Calculated properties

Within optB88-vdW, cubic Ba2Rh (Fm-3m) is found to have a volume per atom of 33 Å³ per atom. orthorhombic ScMo5 (Cmmm) was studied in PET-OMAD-S (machine-learned potential), where its volume per atom equals 16 Å³ per atom.